Simulation summary

compound & symmetry & method & result \\
\hline
triclinic Cu(NO$_3$)$_2$·6H$_2$O & #2 & r2SCAN+rVV10 & density of states effective mass for electrons 19 m_e; conduction-band effective DOS at 300 K 2e+21 cm^-3; separation between the lowest conduction band and the next one of the same spin 1.31 eV; m$_{dh}$* 17 m_e; hole effective density of states (Nv) at 300 K 1.8e+21 cm^-3; separation of the two highest valence bands in the VBM spin channel 0.66 eV \\
InTiIrO6 & P42nm & DFT (r2SCAN) & density of states effective mass for electrons 2.2 m_e; conduction-band effective DOS at 300 K 8.1e+19 cm^-3; separation between the lowest conduction band and the next one of the same spin 0.04 eV; m$_h$* 3.9 m_e; m$_{dh}$* 5.1 m_e; hole effective density of states (Nv) at 300 K 2.9e+20 cm^-3 \\
monoclinic Nb$_8$FeMn$_3$O$_{24}$ & #3 & r2SCAN+U & density of states effective mass for electrons 7.3 m_e; conduction-band effective DOS at 300 K 5e+20 cm^-3; separation between the lowest conduction band and the next one of the same spin 0.00 eV; energy separation to the opposite-spin conduction band minimum 0.04 eV; m$_{dh}$* 12 m_e; hole effective density of states (Nv) at 300 K 9.8e+20 cm^-3 \\
orthorhombic OsGd$_3$O$_7$ & #38 & DFT (r2SCAN) & density of states effective mass for electrons 1.0 m_e; conduction-band effective DOS at 300 K 2.6e+19 cm^-3; separation between the lowest conduction band and the next one of the same spin 0.40 eV; energy separation to the opposite-spin conduction band minimum 0.02 eV; m$_h$* 4.0 m_e; m$_{dh}$* 7.7 m_e \\
triclinic CrCaO$_3$ & #2 & r2SCAN+U & density of states effective mass for electrons 7.6 m_e; conduction-band effective DOS at 300 K 5.2e+20 cm^-3; separation between the lowest conduction band and the next one of the same spin 0.12 eV; energy separation to the opposite-spin conduction band minimum 1.73 eV; m$_h$* 4.1 m_e; m$_{dh}$* 4.2 m_e \\
orthorhombic Sn$_2$SrSe$_4$ & #23 & r2SCAN+rVV10 & density of states effective mass for electrons 1.0 m_e; conduction-band effective DOS at 300 K 2.7e+19 cm^-3; E$_{CB2}$ − E$_{CB1}$ 0.55 eV; m$_h$* 0.91 m_e; m$_{dh}$* 2.9 m_e; hole effective density of states (Nv) at 300 K 1.2e+20 cm^-3 \\
orthorhombic HfK$_2$S$_3$ & #63 & r2SCAN+rVV10 & density of states effective mass for electrons 1.1 m_e; conduction-band effective DOS at 300 K 3.1e+19 cm^-3; E$_{CB2}$ − E$_{CB1}$ 1.09 eV; m$_h$* 0.88 m_e; m$_{dh}$* 1.6 m_e; hole effective density of states (Nv) at 300 K 5.1e+19 cm^-3 \\
Al3AsTe3 & Cm & r2SCAN+rVV10 & density of states effective mass for electrons 0.84 m_e; conduction-band effective DOS at 300 K 1.9e+19 cm^-3; E$_{CB2}$ − E$_{CB1}$ 0.22 eV; m$_h$* 0.69 m_e; m$_{dh}$* 2.5 m_e; hole effective density of states (Nv) at 300 K 9.9e+19 cm^-3 \\